{"compound": "InGaZnO4 with an amorphous structure", "system": "O atom (bonded to 1 In, 1 Ga and 1 Zn; 3.51 Å from the defect) at an O vacancy (charge 0; the missing O was bonded to 1 In, 1 Ga and 1 Zn; nearest metals In at 1.6 Å, Ga at 1.6 Å, Zn at 2.7 Å, Zn at 3.1 Å and Ga at 3.4 Å)", "method": "LAK on r2SCAN geometries", "remark": "such values missed their lab check; a learned potential made the glass", "¹⁷O quadrupolar coupling constant C_Q [MHz]": 4.99}